Computed values

Hf3CN2 in I4/mmm, (110) surface, 9.2 Å film | DFT-PBE | surface energy: 1.49 J/m²
ZnSiN2 in P3m1, (11-20)-oriented surface, thickness t = 9.1 Å | r²SCAN+rVV10 (remark: doubtful: it includes the strain energy of another functional's geometry) | surface energy: 1.37 J/m²
La2Cu2Cd in Cmmm, (100) surface, 4.3 Å film | SevenNet-l3i5 (machine-learned potential) | surface energy: 0.67 J/m²
Zr3CN2 in I4/mmm, (001)-oriented surface, thickness t = 6.9 Å | PET-MAD-S 1.6 (machine-learned potential) | surface energy: 1.37 J/m²
Pt in Fm-3m, (001) surface, 17.9 Å film | rVV10 (remark: doubtful: it includes the strain energy of another functional's geometry) | surface energy: 2.06 J/m² [measured: Pt (Fm-3m): mean surface energy = 2.28 J/m² (polycrystal)]
SrAgSeF in P4/nmm, (100)-oriented surface, thickness t = 8.4 Å | DFT-PBE | surface energy: 0.58 J/m²
Ag5In3 in P-3m1, (11-20)-oriented surface, thickness t = 6.2 Å | DFT (LDA) (remark: doubtful: it includes the strain energy of another functional's geometry) | surface energy: 0.92 J/m²
Li2AgSn in Fm-3m, (110)-oriented surface, thickness t = 4.6 Å | DFT-PBE | surface energy: 0.49 J/m²
B1 RbF, (001)-oriented surface, thickness t = 14.0 Å | DFT-PBEsol | surface energy: 0.16 J/m²
SnGe4SeTe4 in R3m, (11-20) surface, 4.2 Å film | PET-MAD-S 1.6 (machine-learned potential) | surface energy: 0.22 J/m²
tetragonal PtS, (101)-oriented surface, thickness t = 15.3 Å | RPBE (remark: doubtful: it includes the strain energy of another functional's geometry) | surface energy: 0.62 J/m²
Ca2NH in P-3m1, (10-10) surface, 12.0 Å film | DFT-PBEsol | surface energy: 0.87 J/m²